Computed values

At the r2SCAN level, HfPdAuGa in F-43m shows an occupation n_4s per Ga atom of 1.2, a band center ε_4s − E$_F$ of occupied Ga states of -7.18 eV, an occupation n_4p per Ga atom of 2.6 and a band center ε_4p − E$_F$ of occupied Ga states of -3.62 eV.
At the r2SCAN level, La$_2$Au$_3$Zn$_4$In in P-4m2 shows an occupation n_5d per La atom of 2.4, a band center ε_5d − E$_F$ of occupied La states of -2.30 eV, an occupation n_4f per La atom of 0.2, a band center ε_4f − E$_F$ of occupied La states of -1.70 eV, an occupation n_5d per Au atom of 9.7 and a band center ε_5d − E$_F$ of occupied Au states of -4.92 eV.
According to r2SCAN, CuAg$_4$Ga$_4$ in I4/mmm has an occupation n_3d per Cu atom of 9.8, a band center ε_3d − E$_F$ of occupied Cu states of -2.84 eV, an occupation n_4d per Ag atom of 9.8, a band center ε_4d − E$_F$ of occupied Ag states of -5.42 eV, an occupation n_4s per Ga atom of 1.3 and a band center ε_4s − E$_F$ of occupied Ga states of -6.08 eV.
At the r2SCAN level, Y$_2$Cu$_4$AuGa$_3$ in P-4m2 shows an occupation n_4s per Ga atom of 1.3, a band center ε_4s − E$_F$ of occupied Ga states of -6.71 eV, an occupation n_4p per Ga atom of 2.7 and a band center ε_4p − E$_F$ of occupied Ga states of -2.78 eV.
According to r²SCAN+U, KPu$_2$O$_7$ in Pm has an occupation n_2p per O atom of 4.4 and a centroid of the occupied O 2p PDOS (E$_{VBM}$ = 0) of -2.66 eV.
According to r²SCAN+rVV10, Tm$_6$FeSb$_2$ in P-62m has an occupation n_5p per Sb atom of 3.8 and a band center ε_5p − E$_F$ of occupied Sb states of -3.18 eV.
At the r2SCAN level, Zr$_9$Mo$_4$B in P6$_3$/mmc shows an occupation n_4d per Zr atom of 3.0, a band center ε_4d − E$_F$ of occupied Zr states of -1.63 eV, an occupation n_4d per Mo atom of 5.3, a band center ε_4d − E$_F$ of occupied Mo states of -2.06 eV, an occupation n_2p per B atom of 2.7 and a band center ε_2p − E$_F$ of occupied B states of -2.17 eV.
At the r2SCAN level, Zr$_6$Co$_2$N in P2$_1$/c shows an occupation n_4d per Zr atom of 3.0, a band center ε_4d − E$_F$ of occupied Zr states of -1.90 eV, an occupation n_3d per Co atom of 7.9, a band center ε_3d − E$_F$ of occupied Co states of -2.02 eV, an occupation n_2p per N atom of 4.1 and a band center ε_2p − E$_F$ of occupied N states of -4.83 eV.
At the r²SCAN+rVV10 level, ordered Cs$_{0.5}$Li$_{0.5}$NpTe$_2$ in Cmcm shows an occupation n_5p per Cs atom of 6.0, a centroid of the occupied Cs 5p PDOS (E$_{VBM}$ = 0) of -8.51 eV, an occupation n_6d per Np atom of 2.0, an occupation n_5f per Np atom of 4.2, a centroid of the occupied Np 5f PDOS (E$_{VBM}$ = 0) of -0.70 eV and an occupation n_5s per Te atom of 1.7.
According to r2SCAN, Tb$_3$ONSe$_2$ in C2/m has an occupation n_4p per Se atom of 4.7 and a centroid of the occupied Se 4p PDOS (E$_{VBM}$ = 0) of -1.82 eV.
At the r2SCAN level, HoCr$_4$Al$_8$ in I4/mmm shows an occupation n_5d per Ho atom of 2.3, a band center ε_5d − E$_F$ of occupied Ho states of -2.48 eV, an occupation n_3d per Cr atom of 5.1, a band center ε_3d − E$_F$ of occupied Cr states of -2.46 eV, an occupation n_3p per Al atom of 2.2 and a band center ε_3p − E$_F$ of occupied Al states of -3.67 eV.
According to r²SCAN+rVV10, ordered Ta$_{0.5}$Nb$_{0.5}$Te$_2$ in P1 has an occupation n_5d per Ta atom of 4.1, a band center ε_5d − E$_F$ of occupied Ta states of -2.49 eV, an occupation n_4d per Nb atom of 4.3, a band center ε_4d − E$_F$ of occupied Nb states of -2.47 eV, an occupation n_5s per Te atom of 1.8 and a band center ε_5s − E$_F$ of occupied Te states of -11.44 eV.